Relaxed structures from a DFT study of these cases:
- an O vacancy with added NH near the interface of orthorhombic Hf0.5Zr0.5O2(100) on amorphous Al2O3
- an O vacancy near the interface of orthorhombic Hf0.5Zr0.5O2(100) on amorphous Al2O3

They can include metastable forms and reference structures, such as a clean host or a free molecule. Learned potentials proposed many of the starting structures, and made any amorphous part.

A periodic cell (Al54HHf25NO180Zr25, charge +1, net moment 1 μB), relaxed in r2SCAN:
286
Lattice="11.3069 0 0 0.0483 11.343 0 0 0 24.4208" pbc="T T T"
O 7.104 3.952 0.046
O 6.187 1.582 0.079
O 3.617 8.175 0.108
O 7.531 8.68 0.099
O 4.478 10.769 0.076
O 1.391 3.39 0.159
O 4.688 4.475 0.211
O 8.621 6.108 0.154
O 10.077 10.069 0.376
O 8.951 2.16 0.472
O 11.125 6.438 0.506
O 1.796 10.973 0.521
Zr 6.414 11.086 0.917
Zr 4.137 6.38 1.043
Zr 1.906 1.628 1.128
Zr 8.859 4.246 1.14
Zr 11.096 8.307 1.221
Hf 5.532 3.033 1.446
Hf 1.075 5.054 1.406
Hf 3.243 9.73 1.447
Hf 9.863 0.61 1.534
Hf 7.541 7.209 1.492
O 3.782 1.815 1.792
O 8.158 10.938 1.952
O 10.649 4.028 2.053
O 1.536 8.602 2.066
O 5.912 6.183 2.229
O 9.435 7.918 2.414
O 0.402 1.136 2.487
O 2.786 5.641 2.527
O 5.08 10.21 2.455
O 7.297 3.413 2.553
O 6.06 1.212 2.69
O 3.849 8.001 2.735
O 1.626 3.394 2.774
O 8.359 5.67 2.783
O 10.561 10.275 2.858
O 0.364 6.41 3.088
O 7.085 8.54 3.095
O 2.633 10.948 3.106
O 9.38 1.766 3.195
O 4.865 3.939 3.206
Zr 4.338 0.65 3.704
Zr 8.785 9.666 3.692
Zr 11.136 2.895 3.763
Zr 2.099 7.435 3.781
Zr 6.578 5.137 3.851
Hf 7.547 1.854 4.054
Hf 3.06 4.095 4.099
Hf 9.867 6.391 4.056
Hf 5.315 8.665 4.072
Hf 0.794 10.903 4.085
O 3.165 2.035 4.614
O 9.984 4.355 4.634
O 7.712 11.129 4.615
O 5.436 6.625 4.71
O 0.943 8.869 4.656
O 0.138 1.286 5.119
O 2.401 5.837 5.141
O 9.204 8.113 5.092
O 4.676 10.4 5.106
O 6.925 3.542 5.178
O 5.791 1.316 5.356
O 1.293 3.568 5.391
O 8.066 5.857 5.369
O 3.543 8.137 5.395
O 10.366 10.379 5.441
O 8.841 2.04 5.805
O 4.336 4.315 5.834
O 11.113 6.58 5.798
O 6.616 8.871 5.789
O 2.084 11.097 5.823
Zr 1.928 1.808 6.391
Zr 8.753 4.103 6.374
Zr 4.218 6.382 6.402
Zr 10.998 8.639 6.404
Zr 6.504 10.918 6.368
Hf 9.97 0.632 6.712
Hf 5.482 2.891 6.716
Hf 0.962 5.164 6.711
Hf 7.759 7.452 6.701
Hf 3.241 9.721 6.726
O 3.772 1.743 7.267
O 10.581 4.008 7.272
O 6.057 6.314 7.303
O 1.534 8.607 7.323
O 8.307 10.855 7.3
O 0.446 1.116 7.731
O 7.258 3.432 7.749
O 2.729 5.678 7.75
O 9.502 7.972 7.768
O 5.026 10.237 7.78
O 6.13 1.188 8.022
O 1.598 3.421 8.04
O 8.457 5.688 7.952
O 3.925 7.954 8.04
O 10.62 10.214 8.054
O 0.372 6.333 8.416
O 7.145 8.603 8.432
O 9.385 1.806 8.456
O 4.898 4.023 8.476
O 2.661 10.825 8.491
Zr 4.358 0.636 9.014
Zr 11.093 2.902 9.031
Zr 6.652 5.156 8.963
Zr 2.123 7.396 9.017
Zr 8.803 9.753 9.09
Hf 9.898 6.415 9.327
Hf 0.804 10.827 9.291
Hf 7.584 1.911 9.373
Hf 3.079 4.07 9.352
Hf 5.357 8.707 9.382
O 3.154 2.008 9.887
O 10.08 4.394 9.958
O 0.905 8.808 9.962
O 7.728 11.263 9.955
O 5.801 6.739 10.082
O 0.135 1.207 10.296
O 2.234 5.724 10.322
O 6.976 3.621 10.365
O 9.218 8.11 10.437
O 8.14 5.83 10.463
O 4.667 10.407 10.465
O 5.709 1.396 10.713
O 3.52 8.093 10.688
O 10.307 10.419 10.683
O 1.27 3.496 10.752
O 6.751 9.07 10.988
O 8.913 2.142 11.101
O 4.309 4.197 11.216
O 11.106 6.629 11.178
O 2.032 10.957 11.164
Zr 1.869 1.622 11.493
Zr 4.072 6.209 11.454
Hf 7.463 7.31 11.645
Zr 10.99 8.685 11.629
Zr 8.646 4.202 11.656
Zr 6.473 10.983 11.711
Hf 0.882 5.131 11.934
Hf 10.003 0.751 12.023
Hf 3.305 9.658 12.079
Hf 5.352 2.747 12.247
O 5.662 7.106 12.565
O 3.411 1.937 12.732
O 10.441 4.214 12.673
O 8.394 11.043 12.656
O 2.405 6.152 12.794
O 0.389 1.634 12.92
O 1.395 8.636 12.858
O 7.125 3.402 12.975
O 8.033 5.805 13.018
O 5.083 9.978 13.091
O 6.076 1.007 13.256
O 9.818 7.742 13.308
O 10.8 10.34 13.318
N 8.504 8.428 13.365
O 1.403 3.9 13.811
O 9.449 1.997 13.864
Al 10.972 3.007 13.909
O 2.744 10.573 13.859
Al 9.121 10.095 14.043
Al 2.877 2.863 14.139
O 4.439 3.688 14.138
O 3.64 8.096 14.114
Al 2.016 7.242 14.184
Al 5.284 7.486 14.196
H 8.066 8.046 14.212
Al 1.112 9.992 14.227
Al 7.927 2.688 14.35
O 0.367 6.334 14.624
Al 7.693 5.661 14.745
Al 4.179 9.877 14.836
Al 6.406 0.333 14.854
O 5.875 5.926 14.884
Al 10.316 7.415 15.032
O 7.908 10.655 15.232
Al 4.446 4.955 15.304
O 8.189 4.112 15.383
O 2.79 5.702 15.421
O 1.311 8.493 15.408
O 5.846 8.596 15.371
O 6.992 1.825 15.513
Al 1.048 4.868 15.454
O 2.301 2.295 15.612
O 10.87 3.81 15.579
O 10.035 9.149 15.561
O 8.859 6.651 15.716
O 0.776 11.076 15.664
O 5.045 11.252 15.73
O 3.335 9.756 16.421
Al 1.658 1.008 16.501
Al 9.437 3.941 16.659
Al 11.145 9.99 16.685
Al 8.366 10.268 16.923
O 4.459 4.777 17.047
Al 6.28 8.158 17.02
Al 2.225 8.6 16.987
Al 7.375 1.944 17.202
O 9.126 2.291 17.256
O 1.189 5.136 17.28
O 6.695 6.439 17.438
O 7.964 8.635 17.423
Al 4.36 10.908 17.408
Al 2.936 5.584 17.541
O 9.917 10.916 17.521
O 7.375 0.235 17.718
Al 8.597 6.861 17.733
O 2.786 0.526 17.773
O 0.523 1.47 17.779
O 3.087 7.312 17.768
O 6.54 3.221 17.893
Al 5.989 4.837 17.939
O 0.821 9.212 17.922
O 5.353 9.342 17.889
O 9.071 5.058 17.975
Al 10.174 1.218 18.212
O 10.4 7.157 18.187
Al 0.223 5.811 18.61
O 5.09 0.257 18.912
Al 1.697 1.052 19.161
Al 0.089 8.312 19.335
Al 6.926 0.044 19.423
O 3.133 5.318 19.353
O 1.224 6.95 19.515
Al 5.003 9.176 19.582
O 5.891 4.919 19.692
O 8.027 6.771 19.708
O 10.186 2.069 19.786
O 1.702 2.802 19.774
O 10.862 4.698 19.804
Al 3.072 7.201 19.792
O 3.23 9.157 19.819
O 5.01 7.444 19.869
Al 9.061 5.086 19.997
O 0.556 11.189 19.989
O 8.747 0.114 20.077
O 9.862 8.866 20.138
O 6.789 1.587 20.315
O 4.471 2.801 20.303
O 8.129 3.652 20.315
Al 3.072 3.843 20.275
Al 6.336 6.443 20.348
O 6.408 9.977 20.324
Al 4.515 1.041 20.384
Al 0.094 3.15 20.414
O 2.831 0.497 20.451
Al 6.284 3.347 20.473
Al 8.585 1.914 20.641
Al 2.082 10.22 20.731
Al 10.264 10.573 20.656
O 0.853 8.923 20.979
Al 8.932 7.68 21.158
O 9.319 5.966 21.583
O 3.054 7.154 21.81
O 5.033 0.278 21.936
O 2.53 4.273 21.954
O 7.752 8.701 22.025
O 0.212 2.732 22.125
O 6.447 6.242 22.081
Al 6.346 10.273 22.078
O 6.233 3.496 22.28
O 8.73 2.034 22.401
O 0.473 6.337 22.439
Al 0.288 8.097 22.414
O 2.801 10.09 22.403
O 10.311 10.552 22.409
Al 2.133 5.884 22.643
O 5.31 8.882 22.553
Al 3.606 8.546 22.799
Al 1.79 2.959 22.915
O 9.876 7.975 22.894
Al 3.669 0.138 23.071
Al 6.601 7.77 23.11
Al 10.067 5.982 23.298
O 2.731 1.577 23.373
Al 7.296 2.474 23.401
Al 10.177 2.45 23.413
Al 6.051 4.965 23.396
Al 8.856 9.58 23.399
O 7.44 10.863 23.372
O 10.032 4.205 23.771
O 0.823 8.924 23.835
Al 0.252 10.668 23.818
O 11.136 1.088 24.234
O 5.919 6.675 24.329
O 2.412 5.828 24.375

A periodic cell (Al54HHf25NO180Zr25), relaxed in r2SCAN:
286
Lattice="11.3069 0 0 0.0483 11.343 0 0 0 24.4208" pbc="T T T"
O 7.11 3.943 0.003
O 6.19 1.591 0.069
O 1.363 3.4 0.147
O 8.61 6.118 0.149
O 3.615 8.179 0.118
O 7.511 8.705 0.134
O 4.481 10.783 0.1
O 4.695 4.482 0.228
O 10.082 10.076 0.388
O 9.035 2.182 0.543
O 11.123 6.44 0.519
O 1.81 10.978 0.535
Zr 6.436 11.086 0.918
Zr 1.913 1.648 1.122
Zr 8.865 4.245 1.127
Zr 4.14 6.385 1.052
Zr 11.106 8.311 1.225
Hf 5.547 3.036 1.448
Hf 1.074 5.062 1.408
Hf 9.888 0.608 1.546
Hf 7.548 7.21 1.503
Hf 3.257 9.732 1.46
O 3.79 1.82 1.796
O 8.173 10.947 1.97
O 10.649 4.048 2.075
O 1.556 8.589 2.066
O 5.928 6.165 2.233
O 9.445 7.917 2.419
O 0.424 1.135 2.496
O 7.314 3.408 2.549
O 2.798 5.636 2.529
O 5.101 10.206 2.47
O 6.074 1.216 2.695
O 3.875 7.995 2.736
O 1.639 3.393 2.772
O 8.373 5.666 2.791
O 10.591 10.261 2.861
O 0.381 6.407 3.101
O 7.104 8.53 3.12
O 2.657 10.933 3.129
O 9.405 1.746 3.235
O 4.884 3.93 3.217
Zr 4.362 0.641 3.712
Zr 8.811 9.661 3.7
Zr 11.151 2.896 3.772
Zr 2.122 7.43 3.784
Zr 6.596 5.128 3.86
Hf 7.565 1.843 4.066
Hf 3.078 4.087 4.104
Hf 9.883 6.375 4.062
Hf 5.334 8.659 4.085
Hf 0.815 10.903 4.091
O 3.182 2.021 4.619
O 0.956 8.866 4.646
O 7.717 11.115 4.626
O 10.004 4.342 4.658
O 5.45 6.616 4.703
O 0.16 1.283 5.134
O 2.426 5.827 5.135
O 9.225 8.102 5.096
O 4.7 10.397 5.127
O 6.951 3.534 5.191
O 5.812 1.31 5.376
O 1.319 3.557 5.398
O 8.097 5.845 5.38
O 3.566 8.132 5.385
O 10.371 10.378 5.426
O 8.845 2.023 5.837
O 4.357 4.291 5.844
O 11.136 6.569 5.809
O 6.626 8.853 5.824
O 2.096 11.082 5.842
Zr 1.97 1.792 6.396
Zr 8.76 4.093 6.406
Zr 4.245 6.371 6.409
Zr 11.028 8.638 6.388
Zr 6.521 10.91 6.39
Hf 9.999 0.623 6.712
Hf 5.51 2.883 6.748
Hf 0.98 5.154 6.714
Hf 7.781 7.43 6.715
Hf 3.28 9.703 6.738
O 3.803 1.716 7.295
O 10.603 3.974 7.285
O 6.102 6.263 7.263
O 1.56 8.579 7.288
O 8.336 10.825 7.307
O 0.472 1.12 7.744
O 2.752 5.66 7.724
O 7.281 3.415 7.784
O 9.545 7.961 7.771
O 5.068 10.208 7.809
O 1.634 3.394 8.043
O 8.478 5.68 7.979
O 3.929 7.962 8.009
O 10.684 10.209 8.017
O 6.158 1.16 8.055
O 0.396 6.289 8.447
O 9.415 1.756 8.495
O 4.914 3.992 8.499
O 7.196 8.52 8.497
O 2.705 10.808 8.509
Zr 11.135 2.866 9.03
Zr 6.653 5.171 9.02
Zr 2.14 7.404 9.01
Zr 4.397 0.591 9.057
Zr 8.89 9.729 9.069
Hf 3.103 4.04 9.349
Hf 9.902 6.42 9.34
Hf 0.841 10.826 9.3
Hf 7.619 1.852 9.418
Hf 5.402 8.614 9.409
O 5.401 6.566 9.84
O 3.204 1.994 9.931
O 10.048 4.361 9.944
O 0.944 8.815 9.908
O 7.717 11.157 9.972
O 0.199 1.205 10.316
O 2.465 5.76 10.259
O 7.01 3.58 10.389
O 9.315 8.132 10.428
O 8.087 5.901 10.525
O 4.776 10.36 10.52
O 10.339 10.443 10.622
O 1.321 3.513 10.723
O 3.551 8.117 10.667
O 5.737 1.349 10.764
O 6.716 8.869 11.133
O 8.872 2.018 11.176
O 4.358 4.255 11.217
O 11.151 6.59 11.169
O 2.122 10.936 11.195
Zr 1.878 1.583 11.526
Zr 8.725 4.166 11.583
Zr 4.155 6.333 11.612
Zr 11.086 8.75 11.663
Zr 6.572 10.899 11.746
Hf 0.875 5.089 11.935
Hf 7.928 7.432 11.987
Hf 3.449 9.624 12.126
Hf 10.037 0.605 12.172
Hf 5.315 2.794 12.171
O 5.997 6.63 12.415
O 10.525 4.078 12.595
O 3.483 1.915 12.731
O 8.489 10.627 12.682
O 2.471 5.929 12.759
O 1.542 8.535 12.785
O 0.403 1.617 12.955
O 8.473 5.701 13.046
O 6.992 3.656 13.055
O 9.737 8.046 13.125
O 11.115 10.345 13.133
O 6.514 1.147 13.264
O 5.233 10.152 13.252
O 3.916 7.806 13.357
O 9.391 1.952 13.835
Al 10.945 2.971 13.942
O 1.415 3.831 13.907
O 2.853 10.435 13.921
Al 2.143 7.174 14.036
Al 5.636 7.618 13.991
N 7.415 8.193 13.97
Al 7.251 5.134 14.148
Al 8.751 9.531 14.112
Al 2.898 2.806 14.175
O 4.407 3.715 14.159
Al 1.194 9.883 14.215
Al 7.769 2.49 14.259
O 0.375 6.341 14.345
Al 10.185 7.233 14.739
H 7.77 7.609 14.736
Al 6.391 0.296 14.848
O 5.82 5.941 14.793
Al 4.202 9.949 15.03
O 7.993 4.029 15.278
Al 4.377 5.061 15.255
O 1.626 8.393 15.293
O 7.853 10.618 15.275
Al 0.977 4.962 15.38
O 2.75 5.814 15.352
O 10.059 8.979 15.407
O 2.386 1.97 15.516
O 10.787 3.919 15.511
O 5.187 8.465 15.505
O 6.906 1.784 15.588
O 0.755 10.926 15.655
O 5.07 11.292 15.831
O 9.206 6.349 15.903
Al 1.687 0.821 16.52
Al 9.279 4.294 16.471
O 3.209 9.957 16.548
Al 10.988 9.929 16.613
O 4.408 4.835 17
Al 6.112 8.152 17.001
Al 2.211 8.628 16.97
Al 8.207 10.35 16.988
Al 7.368 2.064 17.222
O 9.095 2.478 17.163
O 1.155 5.231 17.219
O 7.87 8.638 17.269
O 6.612 6.483 17.412
O 9.826 10.955 17.437
Al 2.907 5.651 17.531
Al 4.343 11.004 17.514
O 0.511 1.408 17.722
Al 8.568 6.861 17.652
O 7.357 0.354 17.82
O 3.095 7.373 17.786
O 0.698 9.132 17.823
O 2.802 0.631 17.89
Al 5.948 4.879 17.917
O 5.347 9.425 17.92
Al 10.127 1.349 18.031
O 6.426 3.219 18.015
O 8.841 5.065 18.039
O 10.307 7.11 18.355
Al 0.215 5.829 18.626
O 5.06 0.266 19.029
Al 1.642 1.081 19.189
O 3.083 5.34 19.331
Al 0.036 8.317 19.341
Al 6.894 0.095 19.512
O 1.216 6.98 19.51
Al 4.971 9.241 19.607
O 10.123 2.042 19.708
O 5.835 4.985 19.678
O 7.932 6.861 19.734
O 1.628 2.831 19.755
O 10.808 4.688 19.757
Al 3.047 7.248 19.789
O 3.193 9.217 19.829
Al 8.995 5.129 19.936
O 4.954 7.503 19.886
O 0.534 11.187 20.002
O 9.828 8.925 20.148
O 8.663 0.117 20.214
O 4.413 2.836 20.291
O 8.101 3.68 20.346
Al 3.01 3.866 20.253
O 6.744 1.631 20.393
Al 11.314 3.143 20.381
Al 6.242 3.389 20.391
Al 6.279 6.496 20.355
O 6.396 9.984 20.362
O 2.765 0.554 20.537
Al 4.452 1.087 20.454
Al 8.548 1.938 20.656
Al 10.225 10.619 20.67
Al 2.04 10.249 20.759
O 0.832 8.921 20.985
Al 8.88 7.711 21.118
O 9.306 6.005 21.544
O 3.033 7.164 21.818
O 2.477 4.277 21.944
O 5.011 0.298 21.979
O 0.155 2.716 22.098
O 6.406 6.279 22.09
O 7.744 8.725 22.062
Al 6.337 10.287 22.106
O 6.145 3.552 22.235
O 8.683 2.063 22.433
O 0.454 6.346 22.446
Al 0.263 8.108 22.419
O 2.778 10.094 22.428
O 10.317 10.558 22.425
Al 2.113 5.889 22.646
O 5.293 8.901 22.581
Al 3.589 8.55 22.809
Al 1.736 2.953 22.894
O 9.863 7.982 22.922
Al 3.64 0.14 23.102
Al 6.588 7.791 23.13
Al 7.175 2.508 23.298
Al 10.04 6 23.27
O 2.709 1.593 23.385
Al 10.147 2.454 23.432
Al 6.034 4.992 23.388
Al 8.859 9.584 23.41
O 7.437 10.875 23.396
O 10.024 4.223 23.759
O 0.823 8.925 23.842
Al 0.258 10.671 23.823
O 11.152 1.088 24.228
O 5.918 6.688 24.347
O 2.415 5.832 24.376

A periodic cell (Al54HHf25NO180Zr25), relaxed in r2SCAN:
286
Lattice="11.3069 0 0 0.0483 11.343 0 0 0 24.4208" pbc="T T T"
O 7.107 3.963 0.042
O 6.194 1.595 0.087
O 3.613 8.186 0.112
O 7.508 8.705 0.12
O 4.482 10.777 0.094
O 1.384 3.411 0.166
O 4.688 4.483 0.221
O 8.614 6.125 0.158
O 10.073 10.086 0.381
O 8.979 2.178 0.496
O 11.123 6.455 0.516
O 1.808 10.988 0.526
Zr 6.42 11.097 0.942
Zr 1.907 1.652 1.14
Zr 8.861 4.256 1.148
Zr 4.136 6.39 1.054
Zr 11.095 8.326 1.232
Hf 1.07 5.071 1.419
Hf 9.87 0.62 1.548
Hf 5.537 3.043 1.458
Hf 7.542 7.218 1.506
Hf 3.248 9.735 1.463
O 3.784 1.821 1.8
O 8.166 10.949 1.965
O 10.648 4.037 2.069
O 1.546 8.595 2.064
O 5.926 6.164 2.226
O 9.437 7.923 2.417
O 0.41 1.137 2.497
O 2.793 5.639 2.528
O 5.088 10.212 2.47
O 7.307 3.41 2.56
O 6.063 1.216 2.7
O 3.864 7.999 2.732
O 1.629 3.396 2.783
O 8.366 5.673 2.795
O 10.575 10.27 2.857
O 0.371 6.404 3.101
O 7.092 8.539 3.111
O 2.642 10.938 3.125
O 9.389 1.76 3.219
O 4.872 3.935 3.219
Zr 4.349 0.642 3.726
Zr 8.803 9.66 3.712
Zr 11.144 2.893 3.785
Zr 2.112 7.43 3.792
Zr 6.587 5.13 3.868
Hf 7.554 1.844 4.076
Hf 3.068 4.086 4.115
Hf 9.878 6.372 4.076
Hf 5.324 8.656 4.091
Hf 0.802 10.898 4.101
O 3.168 2.02 4.625
O 0.938 8.86 4.645
O 7.709 11.116 4.624
O 9.995 4.338 4.66
O 5.436 6.615 4.698
O 0.143 1.278 5.136
O 2.408 5.824 5.133
O 9.211 8.097 5.094
O 4.684 10.392 5.126
O 6.935 3.533 5.193
O 5.796 1.306 5.371
O 1.306 3.551 5.41
O 8.089 5.836 5.386
O 3.552 8.129 5.385
O 10.359 10.371 5.431
O 8.835 2.019 5.834
O 4.342 4.289 5.845
O 11.123 6.564 5.814
O 6.618 8.849 5.813
O 2.083 11.078 5.841
Zr 1.949 1.787 6.413
Zr 8.744 4.086 6.421
Zr 4.226 6.366 6.416
Zr 11.006 8.631 6.407
Zr 6.505 10.905 6.395
Hf 9.977 0.614 6.728
Hf 0.962 5.145 6.73
Hf 7.762 7.422 6.721
Hf 3.259 9.696 6.749
Hf 5.494 2.877 6.751
O 3.787 1.71 7.299
O 10.582 3.976 7.301
O 6.082 6.252 7.257
O 1.54 8.573 7.291
O 8.317 10.811 7.307
O 0.454 1.106 7.749
O 2.734 5.654 7.72
O 7.263 3.408 7.779
O 9.521 7.949 7.772
O 5.052 10.197 7.808
O 6.149 1.152 8.036
O 8.454 5.67 8.001
O 3.905 7.953 8.012
O 10.65 10.199 8.033
O 1.613 3.386 8.059
O 9.398 1.76 8.491
O 4.899 3.975 8.498
O 0.373 6.285 8.454
O 7.162 8.502 8.473
O 2.686 10.802 8.508
Zr 6.628 5.165 9.033
Zr 2.123 7.38 9.018
Zr 4.394 0.576 9.054
Zr 11.106 2.866 9.059
Zr 8.843 9.712 9.091
Hf 0.821 10.822 9.302
Hf 7.599 1.858 9.421
Hf 3.099 4.004 9.372
Hf 9.882 6.399 9.365
Hf 5.383 8.577 9.424
O 5.363 6.535 9.839
O 3.187 1.959 9.937
O 0.932 8.807 9.907
O 10.065 4.369 10.001
O 7.699 11.172 9.961
O 0.178 1.194 10.327
O 2.44 5.723 10.254
O 7.002 3.588 10.375
O 9.3 8.12 10.432
O 4.73 10.329 10.522
O 8.063 5.896 10.569
O 10.319 10.44 10.634
O 5.732 1.35 10.723
O 1.308 3.474 10.732
O 3.514 8.062 10.678
O 6.778 8.889 11.045
O 8.884 2.031 11.162
O 4.351 4.225 11.235
O 11.134 6.606 11.173
O 2.075 10.906 11.207
Zr 1.887 1.554 11.544
Zr 11.065 8.752 11.647
Zr 8.627 4.171 11.666
Zr 4.098 6.274 11.653
Zr 6.513 10.867 11.716
Hf 0.802 5.051 11.897
Hf 7.886 7.428 12.017
Hf 10.023 0.644 12.139
Hf 3.378 9.544 12.13
Hf 5.341 2.743 12.227
O 5.904 6.831 12.36
O 8.453 10.727 12.645
O 10.463 4.111 12.667
O 2.342 5.931 12.749
O 3.434 1.955 12.772
O 1.487 8.553 12.811
O 0.399 1.625 12.953
O 7.096 3.404 12.991
O 8.34 5.696 13.12
O 9.738 8.056 13.126
O 6.135 0.925 13.227
O 5.168 9.819 13.204
O 11.019 10.344 13.187
O 3.801 7.711 13.431
O 9.426 1.971 13.907
O 1.375 3.861 13.923
Al 5.6 7.804 13.909
N 7.419 8.311 13.937
O 2.838 10.46 13.911
Al 10.972 2.968 13.963
Al 8.834 9.63 14.029
O 4.412 3.794 14.137
Al 2.104 7.163 14.07
Al 2.896 2.884 14.196
Al 1.171 9.921 14.216
Al 7.915 2.714 14.374
O 0.32 6.361 14.492
Al 7.681 5.692 14.752
O 5.933 6.059 14.811
Al 10.187 7.344 14.751
Al 6.435 0.332 14.853
H 7.682 8.014 14.876
Al 4.197 9.967 15.011
Al 4.476 5.158 15.213
O 7.905 10.654 15.248
O 1.598 8.43 15.308
O 8.112 4.117 15.441
Al 0.976 4.95 15.418
O 2.765 5.816 15.369
O 10.072 9.036 15.424
O 6.963 1.841 15.515
O 5.186 8.493 15.521
O 2.354 2.086 15.563
O 10.816 3.853 15.609
O 8.91 6.591 15.741
O 0.759 10.983 15.657
O 5.1 11.3 15.816
Al 1.655 0.897 16.529
O 3.219 9.983 16.537
Al 11.025 9.958 16.62
Al 9.385 3.965 16.686
O 4.439 4.87 16.967
Al 6.064 8.141 17.023
Al 2.229 8.655 16.963
Al 8.221 10.31 16.951
Al 7.321 1.989 17.206
O 1.169 5.232 17.236
O 9.075 2.308 17.305
O 7.821 8.631 17.282
O 6.63 6.458 17.444
Al 2.925 5.669 17.483
O 9.818 10.877 17.483
Al 4.343 11.021 17.504
Al 8.543 6.884 17.677
O 7.291 0.288 17.751
O 0.459 1.383 17.768
O 3.109 7.392 17.778
O 0.74 9.18 17.837
O 2.797 0.666 17.877
O 6.446 3.216 17.948
Al 5.93 4.854 17.925
O 5.322 9.433 17.942
O 8.986 5.08 17.998
Al 10.103 1.179 18.248
O 10.324 7.169 18.251
Al 0.209 5.866 18.596
O 5.061 0.308 19.019
Al 1.638 1.106 19.187
O 3.11 5.361 19.309
Al 0.042 8.347 19.315
Al 6.893 0.114 19.468
O 1.212 7.008 19.491
Al 4.991 9.241 19.63
O 5.845 4.956 19.688
O 7.978 6.825 19.717
O 10.19 2.13 19.789
O 1.667 2.863 19.751
O 10.846 4.753 19.786
Al 3.055 7.253 19.77
O 4.989 7.499 19.875
O 3.212 9.216 19.852
O 8.777 0.188 20.005
Al 9.035 5.146 19.964
O 0.52 11.201 19.99
O 9.822 8.914 20.14
Al 3.048 3.895 20.248
O 4.44 2.842 20.323
O 8.111 3.712 20.322
Al 6.303 6.475 20.347
O 6.806 1.633 20.374
Al 0.076 3.219 20.422
O 6.424 10.023 20.36
O 2.75 0.561 20.527
Al 4.431 1.09 20.453
Al 6.265 3.383 20.459
Al 8.593 1.988 20.643
Al 10.242 10.603 20.666
Al 2.045 10.255 20.756
O 0.817 8.949 20.98
Al 8.9 7.71 21.149
O 9.307 6.003 21.572
O 3.032 7.182 21.808
O 2.512 4.304 21.942
O 4.997 0.306 21.97
O 7.737 8.719 22.049
O 0.208 2.768 22.129
O 6.415 6.268 22.083
Al 6.32 10.309 22.11
O 6.211 3.528 22.276
O 8.727 2.069 22.411
O 0.46 6.356 22.442
Al 0.269 8.115 22.415
O 2.774 10.109 22.426
O 10.284 10.582 22.416
Al 2.122 5.91 22.648
O 5.289 8.906 22.555
Al 3.585 8.564 22.806
Al 1.786 2.988 22.919
O 9.864 7.997 22.905
Al 3.638 0.149 23.113
Al 6.582 7.792 23.119
Al 10.051 6.006 23.297
O 2.729 1.61 23.394
Al 7.267 2.498 23.38
Al 10.177 2.472 23.427
Al 6.043 4.986 23.402
Al 8.843 9.594 23.412
O 7.433 10.886 23.384
O 10.028 4.23 23.775
O 0.813 8.943 23.834
Al 0.246 10.685 23.823
O 11.144 1.103 24.235
O 5.912 6.691 24.337
O 2.41 5.843 24.377
